Within r2SCAN+rVV10//rev-vdW-DF2, the reaction Al(CH3)2Cl* → Al(CH3)Cl* + CH3* on Al/Ir-terminated IrAl(110) precovered with 9.8 F per nm² (1.02 nm² cell) (remark: the same calculation in rev-vdW-DF2 missed its lab check on clean surfaces' barriers; the layer has a lower arrangement that the search missed; the barrier may be too high, as the path starts above the reactants' lowest state; the saddle has no imaginary mode on a rigid slab; the surface itself rearranges; the layer rearranges into a higher form than its reference, and a lower one may exist; the search may have missed a lower arrangement of the layer; may include a further rebuilding of the surface; an earlier saddle may be higher; the clean surface's value is doubtful; further bonds break past the saddle) is found to have a change in apparent activation energy relative to the clean surface, both measured from the gas phase of -0.55 eV.

Within r2SCAN+rVV10//rev-vdW-DF2, the splitting of surface-bound TiF<sub>2</sub> into adsorbed TiF and one fluorine adatom on the aluminum-terminated (110) face of Al<sub>3</sub>Ti precovered with 10.7 carbon atoms per square nanometer (1.4 nm² cell) (remark: the same calculation in rev-vdW-DF2 missed its lab check on clean surfaces' barriers; the layer has a lower arrangement that the search missed; the saddle has no imaginary mode on a rigid slab; the surface itself rearranges; counts from the reactant's rearranged layer; the top may be too high, as its layer is in a higher form than the reactant's; may include a further rebuilding of the surface; the saddle is mainly another motion than the bond's breaking) is found to have a change in apparent activation energy relative to the clean surface, both measured from the gas phase of -2.85 eV.

BH<sub>3</sub>* → BH<sub>2</sub>* + H* on Mo(321) already carrying 3.0 × 10¹⁴ (CH<sub>3</sub>)<sub>3</sub>CN/cm² (1.67 nm² cell) was studied in r2SCAN+rVV10//rev-vdW-DF2 (remark: the same calculation in rev-vdW-DF2 missed its lab check on clean surfaces' barriers; the layer has a lower arrangement that the search missed; counts from the reactant's rearranged layer; the search may have missed a lower arrangement of the layer; the clean surface's cell may differ in width), where its change in apparent activation energy relative to the clean surface, both measured from the gas phase equals -0.27 eV.

Within rev-vdW-DF2, the reaction CoCp(CO)2* → Co(CO)2* + (Cp)* on Si-terminated CoSi2(111) precovered with 8.1 H per nm² (1.49 nm² cell) (remark: this method missed its lab check on clean surfaces' barriers; the layer has a lower arrangement that the search missed; DFT didn't follow the whole path; it binds differently on the clean surface; the clean surface's value is doubtful) is found to have a change in apparent activation energy relative to the clean surface, both measured from the gas phase of -0.05 eV.

the dissociation of adsorbed Al(C<sub>2</sub>H<sub>5</sub>)<sub>3</sub> into adsorbed Al(C<sub>2</sub>H<sub>5</sub>)<sub>2</sub> and C<sub>2</sub>H<sub>5</sub> on the Al/Ni-terminated NiAl(110) surface bearing 2.4 acetylacetonate (acac) per nm² (1.64 nm² cell, acac: acetylacetonate) was studied in rev-vdW-DF2 (remark: this method missed its lab check on clean surfaces' barriers; it binds differently on the clean surface; the clean surface's cell may differ in width), where its change in apparent activation energy relative to the clean surface, both measured from the gas phase equals 1.21 eV.

HF* → F* + H* bond scission on Si-terminated Mo<sub>3</sub>Si (110) pre-covered with 8.9 F nm⁻² (1.35 nm² cell) was studied in r2SCAN+rVV10//rev-vdW-DF2 (remark: the same calculation in rev-vdW-DF2 missed its lab check on clean surfaces' barriers; the surface itself rearranges; it binds differently on the clean surface), where its change in apparent activation energy relative to the clean surface, both measured from the gas phase equals -0.23 eV.

the reaction Si2H6* → SiH3SiH2* + H* on Si-terminated NiSi2(111) precovered with 15.6 Ni per nm² (1.15 nm² cell) was studied in optB88-vdW//rev-vdW-DF2 (remark: the same calculation in rev-vdW-DF2 missed its lab check on clean surfaces' barriers; the surface itself rearranges; it binds differently on the clean surface), where its change in apparent activation energy relative to the clean surface, both measured from the gas phase equals -1.72 eV.

Cl loss from Si<sub>2</sub>Cl<sub>6</sub>* to give SiCl<sub>2</sub>SiCl<sub>3</sub>* and Cl* on the Si-terminated (112) facet of tetragonal-phase MoSi<sub>2</sub> already carrying 12.1 F adatoms per nm² (1.24 nm² cell) was studied in optB88-vdW//rev-vdW-DF2 (remark: the same calculation in rev-vdW-DF2 missed its lab check on clean surfaces' barriers; the surface itself rearranges; the layer rearranges into a higher form than its reference, and a lower one may exist; may include a further rebuilding of the surface; the clean surface's value is doubtful; it binds differently on the clean surface), where its change in apparent activation energy relative to the clean surface, both measured from the gas phase equals 4.18 eV.

the cleavage of CH<sub>3</sub>CH(CH<sub>3</sub>)OH* into CH<sub>3</sub>CH(CH<sub>2</sub>)OH* and H* on the (0001) face of ruthenium predosed with 3.1 Me-amd per square nanometre (1.59 nm² cell, Me-amd: N,N'-dimethylacetamidinate) was studied in r2SCAN+rVV10//rev-vdW-DF2 (remark: the same calculation in rev-vdW-DF2 missed its lab check on clean surfaces' barriers; the barrier may be too high, as the path starts above the reactants' lowest state; it binds differently on the clean surface; the clean surface's cell may differ in width), where its change in apparent activation energy relative to the clean surface, both measured from the gas phase equals 1.22 eV.

the reaction SiH2Cl2* → SiHCl2* + H* on Si-terminated MnP-type RhSi(011) (axes b < a < c) precovered with 10.1 F per nm² (1.58 nm² cell) was studied in r2SCAN+rVV10//rev-vdW-DF2 (remark: the same calculation in rev-vdW-DF2 missed its lab check on clean surfaces' barriers; the layer has a lower arrangement that the search missed; the surface itself rearranges; counts from the reactant's rearranged layer; may include a further rebuilding of the surface; it binds differently on the clean surface), where its change in apparent activation energy relative to the clean surface, both measured from the gas phase equals 0.05 eV.

the decomposition of surface-bound SiH<sub>4</sub> to surface-bound SiH<sub>3</sub> and H on Si-terminated PtSi(011) (b < a < c) bearing an Pt precoverage of 17.7 per nm² (1.58 nm² cell) was studied in rev-vdW-DF2 (remark: this method missed its lab check on clean surfaces' barriers; the saddle has no imaginary mode on a rigid slab; it binds differently on the clean surface), where its change in apparent activation energy relative to the clean surface, both measured from the gas phase equals -0.36 eV.

Within rev-vdW-DF2, the reaction HI* → H* + I* on Co/Si-terminated CoSi(100) precovered with 6.0 I per nm² (1.17 nm² cell) (remark: this method missed its lab check on clean surfaces' barriers; it binds differently on the clean surface; the clean surface's value is doubtful) is found to have a change in apparent activation energy relative to the clean surface, both measured from the gas phase of 1.04 eV.

the reaction AlH(CH3)2* → AlH(CH3)* + CH3* on Al-terminated γ-TiAl(110) precovered with 8.8 Cl per nm² (1.37 nm² cell) was studied in rev-vdW-DF2 (remark: this method missed its lab check on clean surfaces' barriers; the layer has a lower arrangement that the search missed; the surface itself rearranges; counts from the reactant's rearranged layer; the top may be too high, as its layer is in a higher form than the reactant's; the search may have missed a lower arrangement of the layer; may include a further rebuilding of the surface; the layer is metastable; it binds differently on the clean surface; the clean surface's value is doubtful), where its change in apparent activation energy relative to the clean surface, both measured from the gas phase equals 0.34 eV.

Within optB88-vdW//rev-vdW-DF2, the reaction Rh(EtCp)(cod)* → Rh(cyclo[C(CHCH3)CHCHCHCH])(cod)* + H* on Rh(211) precovered with 7.9 NH per nm² (1.78 nm² cell, cod: 1,5-cyclooctadiene) (remark: the same calculation in rev-vdW-DF2 missed its lab check on clean surfaces' barriers; it binds differently on the clean surface) is found to have a change in apparent activation energy relative to the clean surface, both measured from the gas phase of 2.26 eV.

the surface reaction AlH(CH<sub>3</sub>)<sub>2</sub>(a) → Al(CH<sub>3</sub>)<sub>2</sub>(a) + H(a) on the Al termination of θ-CuAl<sub>2</sub>(001) in the presence of preadsorbed I (6.8 atoms per nm²) (1.46 nm² cell) was studied in RPBE//rev-vdW-DF2 (remark: the surface itself rearranges; the layer rearranges into a higher form than its reference, and a lower one may exist; it binds differently on the clean surface), where its change in apparent activation energy relative to the clean surface, both measured from the gas phase equals 1.17 eV.

the reaction RuCp2* → Ru(Cp)* + (Cp)* on Al-terminated RuAl(100) precovered with 3.1 CH3CH(CH2)CH3 per nm² (1.61 nm² cell) was studied in RPBE//rev-vdW-DF2 (remark: DFT didn't follow the whole path; the clean surface's value is doubtful), where its change in apparent activation energy relative to the clean surface, both measured from the gas phase equals 2.15 eV.